Task: estimate the r2SCAN ΔSCF on r2SCAN+rVV10 geometries result for an O atom (in O3Ru; bonded to Ru, and to Si of the surface) of reacted RuO4 (split into O2Ru (on Ge and Si), O (on Si) and O (on Ge and Si)) on OH/H-terminated Si$_{0.5}$Ge$_{0.5}$(100) (OH on Si and H on Ge of each dimer, alternating sides along the row) (adsorption density 0.82 nm⁻²) (remark: its lab check passed, but had no case like this; one random arrangement of the alloy; other products may be lower; less sure, as electrons probably drifted into a level that the hole pulls down).
Answer: O 1s core ionization energy (relative to the vacuum level of the surface with no adsorbate, calibrated using one experimental peak) 534.90 eV

Task: estimate the PBEsol ΔSCF on r2SCAN+rVV10 geometries result for a surface O atom (bonded to 2 Al, and to Si of the adsorbate; level with the adsorbate-free surface's top heavy atom; one of 2 alike) beside the adsorbed product of the step O-H* + O-SiH3* → (O)2SiH2* + H2 (earlier: SiH3(NiPr2) binds at O-H and loses NiPr2 as HNiPr2) on hydroxylated α-Al$_{2}$O$_{3}$(0001) surface with 15.3 bridging OH groups per nm² (adsorption density 0.73 nm⁻²) (remark: its lab check passed, but had no case like this; the product may have lower forms).
Answer: O 1s core ionization energy (relative to the vacuum level of the surface with no adsorbate, calibrated using one experimental peak) 535.10 eV and ΔE$_{B}$(O 1s) relative to the substrate line 0.76 eV

Task: estimate the r2SCAN ΔSCF on r2SCAN+rVV10 geometries result for an O atom (bonded to C and Si; one of 2 alike) of intact adsorbed Si(OEt)4 on clean (010) face of orthorhombic NiSi (Pnma, shortest axis b) (adsorption density 0.44 nm⁻²) (remark: its lab check passed, but had no case like this; the thin slab distorts; the surface is metastable, as it has a lower form).
Answer: O 1s BE (vs. E$_{F}$, one-point calibration to experiment) 533.85 eV

Q: What does r2SCAN ΔSCF on r2SCAN+rVV10 geometries give for an O atom (in C9H9O3Ru; bonded to C; O-C 1.17 Å; one of 2 alike) of the adsorbed product of the step Ru(dmbd)(CO)3 → C9H9O3Ru* + H* (Ru(dmbd)(CO)3 dissociates at a C-H bond of one of the diene's methyls; dmbd = 2,3-dimethylbutadiene) on Pt(111)-(2×2)-O (θ = 1/4, fcc sites) (adsorption density 0.94 nm⁻²) (remark: its lab check passed, but had no case like this; the program warned about the relaxation's electronic state; the product may have lower forms)?
A: The O 1s BE (vs. E$_{F}$, one-point calibration to experiment) is 530.98 eV.

Q: What does r2SCAN ΔSCF on r2SCAN+rVV10 geometries give for a surface O atom (bonded to 2 H and 2 La; donating 2 H bonds to O; 0.3 Å above the adsorbate-free surface's top heavy atom) beside reacted HCl (split into Cl (on La) and H (on O)) on hydroxyl-covered hexagonal La$_{2}$O$_{3}$(0001) bearing 10.0 OH groups per square nanometer (adsorption density 0.83 nm⁻²) (remark: its lab check passed, but had no case like this; one of several forms of this termination; the surface is metastable, as it has a lower form; other products may be lower; a little less sure, as it converged slowly)?
A: The O 1s core ionization energy (relative to the vacuum level of the surface with no adsorbate, calibrated using one experimental peak) is 536.17 eV.

Q: What does HSE06 ΔSCF on r2SCAN+rVV10 geometries give for a surface O atom (bonded to H and Zn, and to In of the adsorbate; 0.6 Å above the adsorbate-free surface's top heavy atom) beside the adsorbed product of the step O-H* + InCp → O-In* + CpH on hydroxylated (0001) slab of wurtzite ZnO (bridging OH: 5.6 nm⁻²) (adsorption density 0.92 nm⁻²) (remark: its lab check passed, but had no case like this; the slab has an unscreened polarization field; the slab's own field lowers the top's lines by roughly 0.2 eV against the substrate's; the product may have lower forms)?
A: The O 1s core ionization energy (relative to the vacuum level of the surface with no adsorbate, calibrated using one experimental peak) is 534.39 eV and the ΔE$_{B}$(O 1s) relative to the substrate line is 1.28 eV.

Task: estimate the PBEsol ΔSCF on r2SCAN+rVV10 geometries result for an O atom (bonded to 2 Si of the surface) of reacted SOCl2 (split into Cl2S (with no bond to the surface) and O (on Si)) on Si(100)-2×1 surface saturated with H–Si–Si–OH dimers, all oriented the same way within a row (adsorption density 0.85 nm⁻²) (remark: its lab check passed, but had no case like this; the surface is metastable, as it has a lower form; other products may be lower).
Answer: O 1s core ionization energy (relative to the vacuum level of the surface with no adsorbate, calibrated using one experimental peak) 535.71 eV

Task: estimate the PBEsol ΔSCF on r2SCAN+rVV10 geometries result for an O atom (in C2H5O; bonded to C, and to Y of the surface; accepting 2 H bonds from O) of reacted EtOH (split into C2H5O (on Y) and H (on O)) on hydroxylated bixbyite Y$_{2}$O$_{3}$(111) surface with 3.1 bridging OH groups per nm² (adsorption density 0.52 nm⁻²) (remark: its lab check passed, but had no case like this; other products may be lower).
Answer: O 1s core ionization energy (relative to the vacuum level of the surface with no adsorbate, calibrated using one experimental peak) 534.30 eV and ΔE$_{B}$(O 1s) relative to the substrate line 1.15 eV

Task: estimate the r2SCAN ΔSCF on r2SCAN+rVV10 geometries result for a surface O atom (bonded to H and Ti, and to Ti of the adsorbate; 0.4 Å above the adsorbate-free surface's top heavy atom) beside the adsorbed product of the step O-H* + Ti(OMe)4 → O-Ti(OMe)3* + MeOH on TiO$_{2}$(001) (anatase, hydroxylated, terminal OH at 4.7 nm⁻²) (adsorption density 0.78 nm⁻²) (remark: its lab check passed, but had no case like this; the real surface's full reconstruction is left out; the product may have lower forms).
Answer: O 1s core ionization energy (relative to the vacuum level of the surface with no adsorbate, calibrated using one experimental peak) 537.70 eV, ΔE$_{B}$(O 1s) relative to the substrate line 2.05 eV, initial-state contribution to the substrate-referenced oxygen 1s binding-energy shift 0.59 eV and final-state component of the O 1s CLS (referenced to the substrate line) 1.46 eV

Q: What does r2SCAN ΔSCF on r2SCAN+rVV10 geometries give for a surface O atom (bonded to H and Si, and to Al of the adsorbate; 0.1 Å below the adsorbate-free surface's top heavy atom) beside the adsorbed product of the step O-H* + O-AlCl2* → (O)2AlCl* + HCl (earlier: AlCl3 monomer binds at O-H and loses Cl as HCl) on (101) surface of α-cristobalite SiO$_{2}$ with a single-silanol density of 4.9 nm⁻² (adsorption density 0.61 nm⁻²) (remark: its lab check passed, but had no case like this; the product may have lower forms)?
A: The O 1s core ionization energy (relative to the vacuum level of the surface with no adsorbate, calibrated using one experimental peak) is 540.53 eV, the ΔE$_{B}$(O 1s) relative to the substrate line is 2.56 eV, the initial-state contribution to the substrate-referenced oxygen 1s binding-energy shift is 2.06 eV and the final-state component of the O 1s CLS (referenced to the substrate line) is 0.50 eV.

Task: estimate the HSE06 ΔSCF on r2SCAN+rVV10 geometries result for an O atom (bonded to H and C, and to In of the surface; donating an H bond to O) of intact adsorbed acetylacetone (enol) on In$_{2}$O$_{3}$(111) (bixbyite, clean surface) (adsorption density 0.56 nm⁻²) (remark: at best metastable, as a reacted form is lower).
Answer: O 1s core ionization energy (relative to the vacuum level of the surface with no adsorbate, calibrated using one experimental peak) 537.36 eV and ΔE$_{B}$(O 1s) relative to the substrate line 2.46 eV

Task: estimate the r2SCAN ΔSCF on r2SCAN+rVV10 geometries result for a surface O atom (bonded to 2 Zr, and to Zr of the adsorbate; 0.3 Å below the adsorbate-free surface's top heavy atom) beside the adsorbed product of the step O-H* + ZrBr4 → O-ZrBr3* + HBr on hydroxylated monoclinic ZrO2(-111), with 4.5 bridging OH per nm² (coverage 0.75 per nm²) (remark: its lab check passed, but had no case like this; the product may have lower forms).
Answer: O 1s core ionization energy (relative to the vacuum level of the surface with no adsorbate, calibrated using one experimental peak) 534.40 eV, ΔE$_{B}$(O 1s) relative to the substrate line -0.26 eV, initial-state contribution to the substrate-referenced oxygen 1s binding-energy shift -0.16 eV and final-state component of the O 1s CLS (referenced to the substrate line) -0.10 eV